Computed values

Task: estimate the r2SCAN+rVV10 result for GaAs(110) (F-43m) with a FePt(001) (P4/mmm) overlayer.
Answer: minimum distance across the interface d_min 2.40 angstrom and interface dipole barrier -0.0125 eV

Task: estimate the r2SCAN+rVV10 result for Fm-3m Au(100) on P43212 Y2Ge2O7(001).
Answer: minimum distance across the interface d_min 2.27 angstrom